First-principles data

PET-MAD-S 1.6 (machine-learned potential) gives Ti4AlC2S (P-6m2) a lowest optical-branch frequency at the BZ center (negative for an imaginary mode) of 125.4 cm^-1. DFT (PBEsol) predicts that trigonal Hg2Cd2SSe3 (P3m1, no. 156) has a lowest optical-branch frequency at the BZ center (negative for an imaginary mode) of 20.97 cm^-1.